Computed values

Within PBE, a sheet of MoWS2Se2 (remark: doubtful: it includes the strain energy of another functional's geometry) is found to have a mixing enthalpy ΔH_mix with respect to WSSe and MoSSe in the same 2D structure of -2.254 meV per atom.